{"formula": "AlZnCo2Rh2Ti2", "sg": "No. 74", "xc": "WC", "remark": "doubtful: it includes the strain energy of another functional's geometry", "total-energy difference E − E(ordered P-4m2) [meV per atom]": -11.78}
{"formula": "Ga4NPAs2", "sg": "No. 5", "xc": "SOGGA11", "total-energy difference E − E(ordered P-4m2) [meV per atom]": -4.376}
{"formula": "CuInSe2", "sg": "Ima2", "case": "C2 order", "xc": "r²SCAN", "total-energy difference E − E(ordered P-4m2) [meV per atom]": 29.14}
{"formula": "Cd4S2SeTe", "sg": "No. 25", "xc": "PET-MAD-S 1.6+D3(BJ) (machine-learned potential)", "total-energy difference E − E(ordered P-4m2) [meV per atom]": -3.104}
{"formula": "Ga3BP4", "sg": "P-4m2", "case": "Pmm2 order", "xc": "PET-OMAD-S (machine-learned potential)", "total-energy difference E − E(ordered P-4m2) [meV per atom]": 0.000}
{"formula": "In3GaSb4", "sg": "I-42m", "xc": "HSE", "remark": "doubtful: it includes the strain energy of another functional's geometry", "total-energy difference E − E(ordered P-4m2) [meV per atom]": -4.684}
{"formula": "MgCaRb2Sb2", "sg": "No. 46", "xc": "N12", "remark": "doubtful: it includes the strain energy of another functional's geometry", "total-energy difference E − E(ordered P-4m2) [meV per atom]": 9.303}